DFT results

crystal & space group & system & theory & remark & result \\
\hline
one Mn atom on free-standing monolayer 1T-PtSe2 with one Se vacancy in the upper face & - & at the transition state for passing through & r2SCAN+rVV10 & the spin state depends on the k-mesh; the top is a crossing of two electronic states & Hirshfeld moment of Mn 4.05 μB; net spin moment 5 μB \\
Co & #194 & substitutional Mn on the Co site at a prismatic ⟨a⟩ edge dislocation, b = 1/3⟨11-20⟩, ξ ∥ [0001], gliding on (1$\bar{1}$00), periodic images of the defect 8.2 Å apart along the line & RPBE & the guest's moment changes sign between sites or methods & Hirshfeld moment of Mn (at the core) 3.44 μB \\
Mn/1T-HfS$_{2}$ monolayer with one upper-face S monovacancy (one Mn atom, no substrate) & - & adatom binding site reached from the lower side & r2SCAN+rVV10 & the spin state depends on the k-mesh & Hirshfeld moment of Mn 3.15 μB; net spin moment 1 μB \\